First-principles data

ferroelectric orthorhombic ZrO₂(100), 10.6 Å film by DFT (PBE) => surface energy 1.09 J/m² [lab value: ZrO2 (monoclinic, P21/c): mean surface energy 3.4 J/m² (surface enthalpy, anhydrous surface, averaged over facets, calorimetry on nanoparticles)]